First-principles data

formula, space group, case, theory, result
trigonal PdAuInSb, P3m1, -, PBEsol, density 10.70 g/cm³; mean distance to the nearest neighbour 2.745 Å; lattice constant a 4.163 Å; lattice constant c 5.583 Å; mean distance from the In site to its 6 nearest neighbours 2.780 Å
orthorhombic FeSeS, Pmn2_1, -, PBEsol, shear modulus (Hill average) 117.0 GPa; Young's modulus (Hill average) 280.1 GPa; highest zone-centre vibration of the computed cell 411.6 cm⁻¹; energy of mixing from FeS2 and FeSe2 in the Pnnm structure 20.84 meV/atom; Poisson's ratio (Hill average) 0.197; longitudinal speed of sound in a polycrystal 6.964 km/s
cubic NaLi2Sb, Fm-3m, under 5 GPa pressure, PBEsol, calculated band gap 0.73 eV
AgCuGe2, P-3m1, -, WC, calculated band gap 0.00 eV
tetragonal In2AlN2As, I-4m2, -, PBEsol, formation energy -0.28 eV per atom
famatinite-type In0.25Ga0.75N, -, -, PET-MAD-S 1.6 (machine-learned potential), volume 12.3 Å³ per atom
tetragonal TaRhAl2, P4/mmm, -, PBEsol, density 9.367 g/cm³; mean distance to the nearest neighbour 2.750 Å; lattice constant a 3.962 Å; lattice constant c 3.816 Å; mean distance from the Ta site to its 12 nearest neighbours 2.767 Å
cristobalite-type BPO4, I-4, "+3% biaxial strain in the (100) plane, other dimensions held", r2SCAN, mean electron effective mass 0.57 electron masses